First-principles data

orthorhombic Pd₄AuCuSn₂ (Pmmm, orthorhombic) / PET-OMat-S (machine-learned potential) (remark: without LO-TO splitting) / highest optical phonon frequency at Γ: 184 cm^-1
Cs2Sr2PAs (P4mm) / PBEsol / volume: 38.7 Å^3/atom
cubic Pd₃In (Pm3̄m, cubic), -0.8% uniaxial strain along [111] / LDA / average DOS within approximately ±0.2 eV of the Fermi level: 0.849 states/eV per atom / ⟨v_F⟩: 3.429 10⁵ m/s
tetragonal Ba₂Pb₄TiO₈ (I4/mmm, tetragonal) / LAK / orientationally averaged effective hole mass (harmonic average): 0.401 m_0 / median ħω of optical transitions: 4.593 eV
orthorhombic Cr₂Se₂ClI (Pmm2, orthorhombic), +1% biaxial strain in the (001) plane / evGW@r2SCAN / calculated electronic band gap: 1.89 eV
monoclinic Sr₂GeO₄ (P2₁/c, monoclinic) / HSE06 / calculated electronic band gap: 5.50 eV
trigonal TiNb₃C₂P₂ (P3m1, trigonal) / AM05 / formation enthalpy: -0.92 eV atom⁻¹
orthorhombic Ni₃Co₂ (Cmmm, orthorhombic), on the lattice of Rh3Co2 / r2SCAN / average DOS within approximately ±0.2 eV of the Fermi level: 0.767 states/eV per atom / spin polarisation of the electronic states near the Fermi level: -61.00 % / largest on-site spin moment: 2.118 μB